Simulation summary

formula & case & functional & remark & electronic reaction energy [eV] & reaction free energy with each gas at 1 bar (200 °C) [eV] & reaction free energy with each gas at 1 bar (300 °C) [eV] & reaction free energy with each gas at 1 bar (400 °C) [eV] \\
\hline
reaction 2 MoOCl3(g) + Si2H6(g) → Mo(s) + MoO2Cl2(g) + 2 SiCl2(g) + 3 H2(g) & - & r2SCAN+rVV10//rev-vdW-DF2 & this method missed its lab check, putting depositions too far uphill & 0.67 & -1.00 & -1.31 & -1.62 \\
reaction Ru(C2H5)Cp(CO)2(g) + 16/3 O3(g) → Ru(s) + 9 CO2(g) + 5 H2(g) & - & r2SCAN+rVV10//rev-vdW-DF2 & this method missed its lab check, putting depositions too far uphill & -40.99 & -46.04 & -46.97 & -47.89 \\
net ALD cycle RhCl(CO)₂ (g) + 1/6 Al(CH₃)₃ (g) → Rh (s) + 1/6 AlCl₃ (g) + 1/2 CH₃Cl (g) + 2 CO (g) & - & RPBE//rev-vdW-DF2 & this method missed its lab check, putting depositions too far uphill & 0.43 & -0.46 & -0.63 & -0.79 \\
reaction Ir(EtCp)(chd)(g) + 13 (CH3)2NNH2(g) → Ir(s) + 13 CH3NCH2(g) + 13 HCN(g) + 43/2 H2(g) & chd: 1,3-cyclohexadiene & r2SCAN+rVV10//rev-vdW-DF2 & this method missed its lab check, putting depositions too far uphill & 27.33 & -2.40 & -7.28 & -12.24 \\